[rev-vdW-DF2] the reaction Hf(CH3)(NH3)Cp2* → Hf(CH3)(NH2)Cp2* + H* on Hf/N-terminated HfN(100): length of the breaking N-H bond in the transition state = 1.31 Å, transition-state imaginary-mode wavenumber with immobile slab atoms, sign dropped = 1163 cm^-1, net atomic Bader charges summed over the adsorbate in the transition state = -0.28 e, ΔE_ZPE‡ for the forward reaction = -0.09 eV
[DFT-HSE06] vacancy on the Si site near the interface of HfO2/SiO2 on Si0.75Ge0.25(001) pseudomorphic to Si, Si0.75Ge0.25 side of interface 4 (lower (001) face, against SiO2), 3.1 Å deep, coordinated by 2 Ge + 2 Si (remark: one site in one model; a nearby site is lower; a lower state of another sort isn't counted; not converged with the cell's size; this method missed its lab check): 0/-1 trap level above the Si0.75Ge0.25 valence band edge = 0.35 eV, Ec − E(0/-1), Si0.75Ge0.25 = 0.57 eV, (0/-1) charge transition level above the VBM of amorphous HfO2 = 3.84 eV, depth of the (0/-1) defect level below the conduction band edge of amorphous HfO2 = 1.71 eV, (0/-1) charge transition level above the VBM of amorphous SiO2 = 4.41 eV, depth of the (0/-1) defect level below the conduction band edge of amorphous SiO2 = 3.06 eV
[DD-PBE0 on HSE06 geometries] monoclinic ZrO2 (P21/c), Ge on Zr's site next to Ge on Zr's site, charge +1, spin 1/2, about Ci symmetry, nucleus: Zr with 7 O at 2.01 to 2.31 Å, 2.26 Å from the atom with the most spin, mean of 2 alike: quadrupolar coupling constant of ⁹¹Zr = -35.2 MHz, atomic spin population (Voronoi partitioning) = -0.002 electrons
[HSE06 on r²SCAN geometries] a-GaZnO (Ga:Zn = 5:1), O atom (neighbours Ga at 1.83 Å (which has 4 O), Zn at 1.91 Å (3 O), Ga at 1.99 Å (5 O); 2.87 Å from the defect) at an O vacancy holding one H (charge +1; as H on metal; the missing O was bonded to 2 Ga and 1 Zn; nearest metals Ga at 2.0 Å, Ga at 2.0 Å, Zn at 2.6 Å, Ga at 3.1 Å and Ga at 3.3 Å) (remark: such values missed their lab check; a learned potential made the glass): ¹⁷O quadrupolar coupling constant C_Q = 6.03 MHz, quadrupole asymmetry parameter η = 0.21
[TASK] a Ga vacancy with added 2 H near the interface of Si3N4 on the polar faces of Al0.25Ga0.75N, 3.2 Å into the Al0.25Ga0.75N from interface 1, the metal face, (0001), of Al0.25Ga0.75N against Si3N4 (remark: one site in one model; one charge is only metastable; the same calculation in HSE06 missed its lab check): +2/+1 trap level above the Al0.25Ga0.75N valence band edge = -0.16 eV, +1/0 trap level above the Al0.25Ga0.75N valence band edge = -0.21 eV
[DFT-HSE06] HZO (Pc), F–Y complex (F(O)–Y(Hf)), polar orthorhombic phase, Hf and Zr in alternate (001) planes, charge +1, spin 1/2, on the O site with 2 Hf and 1 Zr at a mean 2.11 Å, about C1 symmetry, nucleus: O with 2 Zr at 2.12 to 2.17 Å, 1 O at 2.35 Å and 1 Y at 2.35 Å, with the most spin (remark: a lower, rearranged state exists): isotropic hyperfine parameter a for ¹⁷O = -52.3 MHz, axial component of the ¹⁷O hyperfine tensor, (A∥ − A_iso)/2 = -97.9 MHz, e²qQ/h for ¹⁷O = -10.7 MHz, η = 0.11, atomic spin population (Voronoi partitioning) = 0.632 electrons, integrated s spin density inside the atomic PAW sphere = 0.011 electrons
[DFT-r2SCAN] P substituting for Ni at the coincidence interface of Si-terminated NiSi2(111) with N-terminated TiN(111), solute in place of Ni, 2.4 Å away from the interface plane, areal density one solute per 0.88 nm², 7:12 cell matching, rotation angle 10.9°, TiN in-plane strains of -2.8% and -2.8% (remark: not checked against measurements; an idealized interface, with no sites tried inside the TiN): impurity segregation energy with respect to a substitutional lattice site in bulk NiSi2 (negative if bound) = -1.85 eV
[RPBE//r²SCAN+rVV10] hydrogen-terminated silicon (111) with one Si-H bond per top-layer atom, etch step H2O2(g) → H2O (near the surface, with no covalent bond to it) + O (on a further Si), with the surface's Si-Si parted, and Si-H formed (the first reaction of H2O2 near the Si-Si back bond of (*Si)3Si(OH)), 1.15 nm² supercell (remark: not checked against measurements): energy change on adsorption of the intact reactant (negative if bound) = -0.05 eV, product energy minus the sum of the isolated reactant energies = -2.66 eV
[PBEsol on rescaled r²SCAN geometries] Ag (Fm-3m), free-standing 0.71 nm thick (111) film, 3 atomic layers, with 6.9 Cl atoms/nm² adsorbed in an ordered layer on the top face, 300 K, current along [10-1] (remark: not checked against measurements; the adsorbed atoms are so close that they probably repel and overlap): ballistic-limit G/W = 5.96 G₀/nm, G_ballistic/A = 0.658 ×10¹⁵ S/m², bulk-normalized ballistic conductance per area = 0.711, (σ/τ)/(σ/τ)_bulk at equal constant τ = 0.442, ballistic conductance relative to the clean film along the same crystal direction = 0.667
[DFT-r2SCAN] cobalt disilicide (Fm-3m), fluorite structure, uniaxial tension along [211], all other stress components relaxed: lowest vibrational frequency of a small supercell strained 7.5% in tension (rigid translations removed, imaginary shown as negative) = 1.44 THz
[RPBE//rev-vdW-DF2] reaction Mo((CH3)3CN)2(N(CH3)2)2* → Mo(CH3C(CH2)(CH3)N)((CH3)3CN)(N(CH3)2)2* + H* on Mo(110) precovered with 24.0 B per nm², 1.75 nm² surface supercell (remark: the barrier may be far too high, as the path may not begin at the reactant's lowest pose; the search may have missed a lower arrangement of the layer): Ea from the adsorbed reactant = 2.52 eV, TS energy vs. gas-phase reactant = 1.91 eV, transition-state destabilization relative to the clean surface, both energies referenced to the gas (positive = less stable) = 1.40 eV
[r²SCAN+rVV10] bare Si0.5Ge0.5(100), with buckled dimers (p(2×2)), O atom (bonded to 2 Si and Ge of the surface) of reacted O2 (split into O (on Si) and O (on Ge and Si)), coverage 0.82 per nm² (remark: one random arrangement of the alloy; other products may be lower): minimum O–Si bond distance to the substrate = 1.73 Å, maximum O–Si bond distance to the substrate = 1.80 Å, adsorbate–surface O–Ge bond length = 1.91 Å, height h above the top non-H atom of the adsorbate-free slab = -2.1 Å
[RPBE at r²SCAN's lattice] 4H-silicon carbide, Si–Si complex (Si(C)–Si(C)), 4H polytype, charge state 0, point group Cs: mean Si–Si distance (defect Si to 4 neighbours) = 2.155 Å
[HSE06 on r²SCAN+rVV10 geometries] polar orthorhombic Hf0.25Zr0.75O2 (space group 29) with cation-site Gd at 6.25% and compensating O vacancies on 1.56% of the O sublattice, stress-free, one Zr23Hf7Gd2O63 SQS, most favourable unconstrained ferroelectric reversal path identified in a cell of 32 f.u. (remark: not checked against measurements): energy barrier to polarisation reversal, ΔEb = 31.5 meV per formula unit
[RPBE//rev-vdW-DF2] elementary step Ni(CH2CHCH2)* + H* → Ni* + CH3CHCH2* on NiAl(100) with Al termination (remark: this method puts whole depositions too far uphill): surface reaction energy ΔE, each adsorbate in its own cell = 0.04 eV
[DFT-r2SCAN] a-InZnO (In:Zn = 1:2), O atom (bonded to 2 In and 2 Zn; 3.01 Å from the defect) at an O vacancy holding two H (charge 0; as two H on metals; the missing O was bonded to 2 In and 2 Zn; nearest metals In at 2.1 Å, Zn at 2.2 Å, Zn at 2.4 Å, In at 2.8 Å and Zn at 3.0 Å) (remark: not checked against measurements; a learned potential made the glass; includes a lasting rearrangement of the glass; with the core hole its sign may differ): initial-state ΔBE(O 1s) vs. the O mean in the defect-free film = 0.13 eV, initial-state O 1s core-level shift (CLS) from the same atom's binding energy in the pristine structure = -0.07 eV